Simulation summary

We ran r²SCAN on CaNi2P2 (space group I4/mmm) and found that its modulus of elasticity in shear is 81.7 GPa, its Young modulus is 201 GPa, its Poisson ratio is 0.23, its density is 5.17 g cm⁻³, its bulk modulus under hydrostatic loading is 125 GPa and its universal anisotropy factor A_U is 0.27.
We ran r²SCAN on CuGeF6 (space group P21/c) and found that its modulus of elasticity in shear is 30.7 GPa, its Young modulus is 76.3 GPa, its Poisson ratio is 0.24, its density is 4.56 g cm⁻³, its bulk modulus under hydrostatic loading is 46.9 GPa and its universal anisotropy factor A_U is 0.74.